Calculated properties

the reaction Mo(NH)I2* → MoNI2* + H* on Mo/N-terminated β-Mo2N(001) was studied in rev-vdW-DF2 (remark: this method puts whole depositions too far uphill; the program warned about an electronic state), where its reaction energy with each species adsorbed separately equals -0.08 eV.
the reaction AlH3Cl* + MoO2Cl* → MoHO2Cl* + AlH2Cl* on Mo(110) was studied in rev-vdW-DF2 (remark: this method puts whole depositions too far uphill; a bond is so stretched that an adsorbate may be little more than its pieces), where its reaction energy with each species adsorbed separately equals -0.31 eV.
Within RPBE//rev-vdW-DF2, CCHCHCHC(C)CHC(ads) → CCHC(C)CHCHCC(ads) + H(ads) on Ru(0001) at a CN precoverage of 2.0 nm⁻² (slab area 1.02 × 10⁻¹⁴ cm² per cell) (remark: not checked against measurements) is found to have a reaction energy with each species adsorbed separately of 0.53 eV.
Within RPBE//rev-vdW-DF2, the reaction Hf(N(CH3)2)3N* → Hf(N(CH3)2)3* + N* on Hf/N-terminated HfN(100) (remark: this method puts whole depositions too far uphill; the program warned about an electronic state) is found to have a reaction energy with each species adsorbed separately of 2.70 eV.
CH3C(CH)(CH3)NH2(ads) → CH3C(C)(CH3)NH2(ads) + H(ads) on the Ir(111) surface was studied in rev-vdW-DF2 (remark: not checked against measurements), where its reaction energy with each species adsorbed separately equals -0.16 eV.
cyclo[CH(SiCl3)CHCHCHCH](ads) → cyclo[CH(SiCl2)CHCHCHCH](ads) + Cl(ads) over Si-terminated NbSi2 (10-12) was studied in r2SCAN+rVV10//rev-vdW-DF2 (remark: not checked against measurements), where its reaction energy with each species adsorbed separately equals -0.85 eV.
Within ωB97M-V//r2SCAN+rVV10, the reaction O-H* + (O)2AlMe* → (O)3Al* + CH4 (later ligand exchange; following O-H* + AlMe3 → O-AlMe2* + CH4 and then O-H* + O-AlMe2* → (O)2AlMe* + CH4; the grafted Al is bonded to two O and one OH of the surface) on amorphous SiO2 with 4.1×10¹⁴ OH/cm² (slab model with a 1.45 nm² lateral cell) (remark: not checked against measurements; one patch of a glass that a learned potential made) is found to have a reaction energy to the separated products of 0.08 eV.
the reaction CH2NCH* + O* → CH2NC* + OH* on Cu(111) was studied in r2SCAN+rVV10//rev-vdW-DF2 (remark: not checked against measurements), where its reaction energy with each species adsorbed separately equals -0.49 eV.
CH2CH(a) → CH2(a) + CH(a), NiAl(110), Al/Ni termination was studied in r2SCAN+rVV10//rev-vdW-DF2 (remark: not checked against measurements), where its reaction energy with each species adsorbed separately equals 0.48 eV.
The reaction SiH2I2 → SiH2I* + I* at a full inhibitor layer of (dimethylamino)trimethylsilane (bound by SiMe3(NMe2) → SiC5H14N* + ½ H2; 2.0 per nm²), less one molecule per cell, on clean (110) surface of tungsten (1.48 nm² of surface per supercell) was studied in rev-vdW-DF2//r2SCAN+rVV10 (remark: not checked against measurements; other bonds change too), where its energy change of reaction from isolated reactants to adsorbed products equals -5.29 eV.
the reaction Ru(CH3NC(CH3)NCH2)* → Ru* + CH3NC(CH3)NCH2* on Al-terminated RuAl(100) was studied in r2SCAN+rVV10//rev-vdW-DF2 (remark: this method puts whole depositions too far uphill), where its reaction energy with each species adsorbed separately equals 0.30 eV.
Within r2SCAN+rVV10, the reaction Si-O + NH3 → Si-NH2 + H-O of one molecule with one Si-O bond in Si42C10O64 model of amorphous silicon oxycarbide containing 9 at.% carbon and no hydrogen (for one representative 1.61 Å Si–O bond, attacked Si coordinated by 4 O, leaving O by 2 Si, Si–O–Si angle 122°) (remark: this method missed its lab check on reaction energies; the glass is a bond-switching model; other bonds change too) is found to have a reaction energy relative to the gas-phase molecule and the pristine glass (negative = exothermic) of 0.93 eV.
The reaction Al-O + HF → Al-F + H-O of one molecule with one Al-O bond in amorphous Al2O3 (at one 1.91 Å bond picked as typical, with the attacked Al bonded to 5 O, and the leaving O to 4 Al at angles of 91°, 92° and 156° to the bond) was studied in r2SCAN+rVV10 (remark: this method missed its lab check on reaction energies; a learned potential made the glass; the search is unsure in glasses with a metal; the molecule splits at another bond first; the attacked bond doesn't fully break), where its reaction energy relative to the gas-phase molecule and the pristine glass (negative = exothermic) equals 0.17 eV.
Within RPBE//rev-vdW-DF2, the reaction Ti(N(CH3)2)(Cp)* → Ti(N(CH3)2)* + (Cp)* on Al-terminated γ-TiAl(110) (remark: this method puts whole depositions too far uphill; may include the slab's own magnetism) is found to have a reaction energy with each species adsorbed separately of 1.50 eV.
The reaction OH* + BuSH → SBu* + H2O (BuSH = butanethiol) on Si0.5Ge0.5(100), with OH on each dimer's Si and H on its Ge, on alternate sides of the row (1.22 nm² cell) was studied in optB88-vdW//r2SCAN+rVV10 (remark: not checked against measurements; one random arrangement of the alloy), where its energy change of reaction from isolated reactants to adsorbed products equals -0.59 eV, its overall reaction energy, separated reactants to separated products equals -0.10 eV, its overall reaction energy, separated reactants to separated products (annealed surface) equals -0.22 eV and its desorption energy of the gaseous by-product equals 0.49 eV.
the reaction SiClF2* → SiClF* + F* on Si/Ti-terminated C54-TiSi2(131) (axes a < b < c) was studied in r2SCAN+rVV10//rev-vdW-DF2 (remark: not checked against measurements), where its reaction energy with each species adsorbed separately equals -0.43 eV.